Formula  Symmetry  System  Theory  Remark  Zero phonon line (electron capture at charge +2) [eV]  Relaxation energy (electron capture at charge +2) [eV]  Mean phonon energy (electron capture at charge +2) [meV]  Lower bound on the Huang Rhys factor (electron capture at charge +2)  Classical barrier to nonradiative capture (electron capture at charge +2) [eV]
zinc-blende InAs  F-43m  Bi on In's site  HSE06  further charges may be stable  0.27  0.15  22  6.9  0.02